Calculated properties

* AgCuPdO4 (Imma): DFT-r2SCAN calculated density 6.86 g/cc